Ba₄Mo₃O₁₂(SeO₃) (P1, #1) was studied in derived from HSE06, and from the study of self-trapping (r2SCAN, with the carrier's self-interaction removed), with any spin-orbit correction, where its calculated Eg (incl. any SOC shift) − STH level depth equals 2.36 eV. CsKIn₂F₆ (Pc, #7) was studied in derived from HSE06, and from the study of self-trapping (r2SCAN+rVV10, with the carrier's self-interaction removed), with any spin-orbit correction, where its calculated Eg (incl. any SOC shift) − STH level depth equals 1.56 eV. RbNaGe₂O₅ (Pna2₁, #33) was studied in derived from HSE06, and from the study of self-trapping (r2SCAN, with the carrier's self-interaction removed), with any spin-orbit correction, where its calculated Eg (incl. any SOC shift) − STH level depth equals 2.57 eV. Within derived from HSE06, and from the study of self-trapping (r2SCAN, with the carrier's self-interaction removed), with any spin-orbit correction, Na₄SiO₄ (P4̄2₁c, #114) is found to have a calculated Eg (incl. any SOC shift) − STH level depth of 2.79 eV. Within derived from HSE06, and from the study of self-trapping (r2SCAN+rVV10, with the carrier's self-interaction removed), with any spin-orbit correction, K₂TeO₃ (P3̄, #147) is found to have a calculated Eg (incl. any SOC shift) − STH level depth of 3.03 eV. Na₂₁Sr₂O(CN₂)₁₁(NH₂) (P1, #1) was studied in derived from HSE06, and from the study of self-trapping (r2SCAN+rVV10, with the carrier's self-interaction removed), with any spin-orbit correction, where its calculated Eg (incl. any SOC shift) − STH level depth equals 2.06 eV. K₆Si₂H₅S₄F (P2₁, #4) was studied in derived from HSE06, and from the study of self-trapping (r2SCAN, with the carrier's self-interaction removed), with any spin-orbit correction, where its calculated Eg (incl. any SOC shift) − STH level depth equals 2.37 eV. Within derived from HSE06, and from the study of self-trapping (r2SCAN, with the carrier's self-interaction removed), with any spin-orbit correction, RbAgIn₂Zr₂F₁₆ (P1̄, #2) is found to have a calculated Eg (incl. any SOC shift) − STH level depth of 2.37 eV. Within derived from HSE06, and from the study of self-trapping (r2SCAN, with the carrier's self-interaction removed), with any spin-orbit correction, Bi₂(SO₃)(SO₄)₂ (Cc, #9) is found to have a calculated Eg (incl. any SOC shift) − STH level depth of 1.03 eV. Within derived from HSE06, and from the study of self-trapping (r2SCAN, with the carrier's self-interaction removed), with any spin-orbit correction, Cs₄Sn(SH)₃(SeH)₃ (R3c, #161) is found to have a calculated Eg (incl. any SOC shift) − STH level depth of 1.83 eV. Within derived from HSE06, and from the study of self-trapping (r2SCAN, with the carrier's self-interaction removed), with any spin-orbit correction, beta-NaGaO₂ is found to have a calculated Eg (incl. any SOC shift) − STH level depth of 2.81 eV. Within derived from HSE06, and from the study of self-trapping (r2SCAN, with the carrier's self-interaction removed), with any spin-orbit correction, YAgF4 (P3) is found to have a calculated Eg (incl. any SOC shift) − STH level depth of 1.60 eV. Within derived from HSE06, and from the study of self-trapping (r2SCAN+rVV10, with the carrier's self-interaction removed), with any spin-orbit correction, Mg₂CdTeSe₂ (Cmc2₁, #36) is found to have a calculated Eg (incl. any SOC shift) − STH level depth of 1.88 eV. Within derived from HSE06, and from the study of self-trapping (r2SCAN, with the carrier's self-interaction removed), with any spin-orbit correction, Rb₂(SH)(SeH) (Pm, #6) is found to have a calculated Eg (incl. any SOC shift) − STH level depth of 1.48 eV. Within derived from HSE06, and from the study of self-trapping (r2SCAN+rVV10, with the carrier's self-interaction removed), with any spin-orbit correction, Cs₂(SH)(SeH) (P4/m, #83) is found to have a calculated Eg (incl. any SOC shift) − STH level depth of 2.25 eV. Within derived from HSE06, and from the study of self-trapping (r2SCAN+rVV10, with the carrier's self-interaction removed), with any spin-orbit correction, Cs₂WO(O₂)F₄ (P1̄, #2) is found to have a calculated Eg (incl. any SOC shift) − STH level depth of 2.13 eV. K₄CaSi₂S₆ (C2, #5) was studied in derived from HSE06, and from the study of self-trapping (r2SCAN, with the carrier's self-interaction removed), with any spin-orbit correction, where its calculated Eg (incl. any SOC shift) − STH level depth equals 2.99 eV. Bi16Ge2Si10O47(O2) (P1) was studied in derived from HSE06, and from the study of self-trapping (r2SCAN, with the carrier's self-interaction removed), with any spin-orbit correction, where its calculated Eg (incl. any SOC shift) − STH level depth equals 1.50 eV. BaMgO2 (P3121) was studied in derived from HSE06, and from the study of self-trapping (r2SCAN+rVV10, with the carrier's self-interaction removed), with any spin-orbit correction, where its calculated Eg (incl. any SOC shift) − STH level depth equals 3.37 eV. Zn₂(NH₂)F₃ (Amm2, #38) was studied in derived from HSE06, and from the study of self-trapping (r2SCAN+rVV10, with the carrier's self-interaction removed), with any spin-orbit correction, where its calculated Eg (incl. any SOC shift) − STH level depth equals 1.79 eV. Within derived from HSE06, and from the study of self-trapping (r2SCAN, with the carrier's self-interaction removed), with any spin-orbit correction, Ba3SnMo4O16 (C2) is found to have a calculated Eg (incl. any SOC shift) − STH level depth of 1.52 eV. Within derived from HSE06, and from the study of self-trapping (r2SCAN+rVV10, with the carrier's self-interaction removed), with any spin-orbit correction, AgP₃O₈ (P1̄, #2) is found to have a calculated Eg (incl. any SOC shift) − STH level depth of 2.25 eV. Rb₃Mg₃H₂Br₇ (Cmcm, #63) was studied in derived from HSE06, and from the study of self-trapping (r2SCAN+rVV10, with the carrier's self-interaction removed), with any spin-orbit correction, where its calculated Eg (incl. any SOC shift) − STH level depth equals 1.23 eV. Na₁₁CuC₁₂O₁₂N₁₂ (C2, #5) was studied in derived from HSE06, and from the study of self-trapping (r2SCAN, with the carrier's self-interaction removed), with any spin-orbit correction, where its calculated Eg (incl. any SOC shift) − STH level depth equals 2.28 eV. ordered Cs₀.₅Rb₀.₅S₂ (I4̄2d, #122) was studied in derived from HSE06, and from the study of self-trapping (r2SCAN+rVV10, with the carrier's self-interaction removed), with any spin-orbit correction, where its calculated Eg (incl. any SOC shift) − STH level depth equals 1.41 eV. Within derived from HSE06, and from the study of self-trapping (r2SCAN, with the carrier's self-interaction removed), with any spin-orbit correction, Cs₈(N₃)₇(OH) (Pmm2, #25) is found to have a calculated Eg (incl. any SOC shift) − STH level depth of 2.45 eV. Within derived from HSE06, and from the study of self-trapping (r2SCAN+rVV10, with the carrier's self-interaction removed), with any spin-orbit correction, K₈Mg₇InOF₂₃ (P4mm, #99) is found to have a calculated Eg (incl. any SOC shift) − STH level depth of 3.11 eV. Zn₇Ge(SH)₈Cl₈ (P1, #1) was studied in derived from HSE06, and from the study of self-trapping (r2SCAN, with the carrier's self-interaction removed), with any spin-orbit correction, where its calculated Eg (incl. any SOC shift) − STH level depth equals 2.27 eV. Within derived from HSE06, and from the study of self-trapping (r2SCAN+rVV10, with the carrier's self-interaction removed), with any spin-orbit correction, Na₃ErI₆ (C2, #5) (remark: 4f levels left out) is found to have a calculated Eg (incl. any SOC shift) − STH level depth of 2.47 eV. Sm₂SiO₄(SeO₄) (P1̄, #2) was studied in derived from HSE06, and from the study of self-trapping (r2SCAN+rVV10, with the carrier's self-interaction removed), with any spin-orbit correction (remark: 4f levels left out), where its calculated Eg (incl. any SOC shift) − STH level depth equals 2.51 eV. RbHTe₂O₆F₂ (P1, #1) was studied in derived from HSE06, and from the study of self-trapping (r2SCAN+rVV10, with the carrier's self-interaction removed), with any spin-orbit correction, where its calculated Eg (incl. any SOC shift) − STH level depth equals 1.53 eV. Within derived from HSE06, and from the study of self-trapping (r2SCAN, with the carrier's self-interaction removed), with any spin-orbit correction, ordered In₀.₅Al₀.₅Cl₂ (P2₁2₁2₁, #19) is found to have a calculated Eg (incl. any SOC shift) − STH level depth of 2.37 eV.